Simulation summary

HSE06-D3//r²SCAN+rVV10 predicts that Sn(NMe2)4 adsorbed on fluorinated bixbyite In2O3(111), with 3.4 bridging F per nm² (coverage 0.56 per nm², intact) (remark: not checked against measurements; a bond of the surface opens) has an adsorption energy (negative if bound) of -2.82 eV.
RPBE//rev-vdW-DF2 gives AlH$_2$Br/D0_23-ZrAl$_3$(110) (Al-terminated) (remark: the same calculation in rev-vdW-DF2 missed its lab check) an adsorption energy E$_{ads}$ (negative = bound) of -1.72 eV and a formation energy, ΔE$_{form}$, using solid Al, HBr gas and H$_2$ gas as references of -1.93 eV.
r²SCAN+rVV10//rev-vdW-DF2 gives SiH$_3$N(CH$_3$)$_2$/Si-terminated Mo$_3$Si(110) with an I precoverage of 5.9 nm⁻² (lateral cell area: 1.35 nm²) (remark: the same calculation in rev-vdW-DF2 missed its lab check on clean surfaces) an adsorption energy E$_{ads}$ (negative = bound) of -0.41 eV.
RPBE//rev-vdW-DF2 gives chd adsorbed on Rh(111) precovered with 6.0 Cl per nm² (1.01 nm² cell, chd: 1,3-cyclohexadiene) (remark: the same calculation in rev-vdW-DF2 missed its lab check on clean surfaces) an adsorption energy E$_{ads}$ (negative = bound) of 0.89 eV and a ΔE$_{ads}$ relative to the clean surface (positive = weaker adsorption) of 1.59 eV.
optB88-vdW//rev-vdW-DF2 predicts that CH3 adsorbed on Co/Si-terminated CoSi(100) precovered with 2.6 acac per nm² (1.56 nm² cell, acac: acetylacetonate) (remark: the same calculation in rev-vdW-DF2 missed its lab check on clean surfaces) has an adsorption energy E$_{ads}$ (negative = bound) of -1.59 eV.
HSE06-D3//r²SCAN+rVV10 predicts that HNMe2 adsorbed on fluorinated anatase TiO2(001), with 4.7 terminal F per nm² (molecular adsorption, coverage 0.78 nm⁻²) (remark: not checked against measurements; the real surface's reconstruction is left out) has an adsorption energy (negative if bound) of -1.44 eV.
rev-vdW-DF2//r²SCAN+rVV10 gives Sn(NMe2)4 adsorbed on bare Cu2O(111) (molecular adsorption, coverage 0.81 nm⁻²) (remark: not checked against measurements) an adsorption energy (negative if bound) of -3.15 eV.
r²SCAN+rVV10//rev-vdW-DF2 predicts that Al(CH$_3$)$_3$ adspecies on the Al termination of Ni$_2$Al$_3$(10$\bar{1}$1) (remark: the same calculation in rev-vdW-DF2 missed its lab check; some starts fell apart, so it may be short-lived) has an adsorption energy E$_{ads}$ (negative = bound) of -1.32 eV and a formation energy, ΔE$_{form}$, using solid Al, CH$_4$ gas and H$_2$ gas as references of 0.86 eV.
ωB97M-V//r²SCAN+rVV10 predicts that W(NtBu)2(NMe2)2 adsorbed on Si0.5Ge0.5(100), with OH on each dimer's Si and H on its Ge, on alternate sides of the row (molecular adsorption, coverage 0.41 nm⁻²) (remark: not checked against measurements; one random arrangement of the alloy) has an adsorption energy (negative if bound) of -1.04 eV.
rev-vdW-DF2 gives Co(CH2CHCH2)(CO)3 adsorbed on Si-terminated CoSi2(111) precovered with 5.4 CH3 per nm² (1.49 nm² cell) (remark: this method missed its lab check on clean surfaces; the surface itself rearranges) an adsorption energy E$_{ads}$ (negative = bound) of -1.70 eV.
optB88-vdW//rev-vdW-DF2 gives adsorbed H$_2$ on IrAl(110) (mixed Al/Ir termination, Cl precoverage 8.8 nm⁻²) (lateral cell area: 1.02 nm²) (remark: the same calculation in rev-vdW-DF2 missed its lab check on clean surfaces) an adsorption energy E$_{ads}$ (negative = bound) of -0.07 eV.
rev-vdW-DF2 gives H$_2$O on the Al/Rh-terminated (110) surface of RhAl at an initial Al(CH$_3$) coverage of 6.9 nm⁻² (lateral cell area: 1.01 nm²) (remark: this method missed its lab check on clean surfaces) an adsorption energy E$_{ads}$ (negative = bound) of -0.15 eV.
optB88-vdW//rev-vdW-DF2 predicts that CH$_3$CH$_2$OH adsorbed on the Ru(0001) surface with 2.5 preadsorbed acetylacetonate ligands per nm² (1.59 nm² cell, acac: acetylacetonate) (remark: the same calculation in rev-vdW-DF2 missed its lab check on clean surfaces) has an adsorption energy E$_{ads}$ (negative = bound) of -1.04 eV.
r²SCAN+rVV10//rev-vdW-DF2 predicts that SiCl$_4$ adsorbed on the CH$_3$O-precovered Si-terminated NbSi$_2$(10$\bar{1}$2) surface (3.9 CH$_3$O/nm²) (lateral cell area: 1.53 nm²) (remark: the same calculation in rev-vdW-DF2 missed its lab check on clean surfaces) has an adsorption energy E$_{ads}$ (negative = bound) of -0.42 eV and a ΔE$_{ads}$ relative to the clean surface (positive = weaker adsorption) of -0.01 eV.
RPBE-D3//r²SCAN+rVV10 gives the O$_2$ adsorption complex on graphite(0001) (molecular adsorption, coverage 0.77 nm⁻²) (remark: not checked against measurements) an adsorption energy (negative if bound) of -0.10 eV.
r²SCAN+rVV10 gives O2 adsorbed on fluorinated monoclinic ZrO2(001), with 7.5 bridging F per nm² (coverage 0.93 per nm², intact) (remark: not checked against measurements) an adsorption energy (negative if bound) of -0.28 eV.
r²SCAN+rVV10 gives EtOH adsorbed on fluorinated α-Al2O3(1-102), with 8.2 terminal F and 8.2 bridging F per nm² (molecular adsorption, coverage 0.82 nm⁻²) (remark: not checked against measurements; the surface is metastable, as it has a lower form; a bond of the surface opens) an adsorption energy (negative if bound) of -2.35 eV.
RPBE-D3//r²SCAN+rVV10 gives EtOH adsorbed on hydroxylated tetragonal SrTiO3(001), SrO-ended, with 3.3 OH that bridge two Sr and 3.3 lattice OH per nm² (molecular adsorption, coverage 0.83 nm⁻²) (remark: not checked against measurements; the real surface's reconstruction is left out; the surface is metastable, as it has a lower form; at best metastable, as a reacted form is lower in r2SCAN+rVV10) an adsorption energy (negative if bound) of -0.98 eV.
rev-vdW-DF2//r²SCAN+rVV10 predicts that MgCp2 adsorbed on hydroxylated monoclinic HfO2(001), with 7.6 bridging OH per nm² (coverage 0.95 per nm², intact) (remark: not checked against measurements; partly dissociated, with a bond stretched by over 18%) has an adsorption energy (negative if bound) of -0.97 eV.
RPBE//rev-vdW-DF2 predicts that HCl on the Ni-terminated (100) surface of δ-Ni$_2$Si (axes b < a < c) bearing 15.3 Si atoms per nm² (lateral cell area: 1.05 nm²) (remark: the same calculation in rev-vdW-DF2 missed its lab check on clean surfaces) has an adsorption energy E$_{ads}$ (negative = bound) of 0.02 eV.
r²SCAN+rVV10 gives SiHMe3 adsorbed on Si(111), with one CH3 on each top Si atom (molecular adsorption, coverage 0.87 nm⁻²) (remark: not checked against measurements) an adsorption energy (negative if bound) of -0.27 eV.
HSE06-D3//r²SCAN+rVV10 gives SiMe3Cl adsorbed on bare β-Si3N4(10-10) (molecular adsorption, coverage 0.76 nm⁻²) (remark: not checked against measurements; at best metastable, as a reacted form is lower in r2SCAN+rVV10) an adsorption energy (negative if bound) of -1.63 eV.
RPBE//rev-vdW-DF2 predicts that Ni(EtCp)2 adsorbed on Al/Ni-terminated NiAl(110) precovered with 7.3 CH3 per nm² (lateral cell area: 1.64 nm²) (remark: the same calculation in rev-vdW-DF2 missed its lab check on clean surfaces) has an adsorption energy E$_{ads}$ (negative = bound) of 0.57 eV and a ΔE$_{ads}$ relative to the clean surface (positive = weaker adsorption) of 0.39 eV.
r²SCAN+rVV10//rev-vdW-DF2 gives Si$_3$H$_8$ on the Ni/Si-terminated (111) surface of NiSi at an initial CO coverage of 8.6 nm⁻² (lateral cell area: 1.16 nm²) (remark: the same calculation in rev-vdW-DF2 missed its lab check on clean surfaces; the surface itself rearranges) an adsorption energy E$_{ads}$ (negative = bound) of -0.45 eV.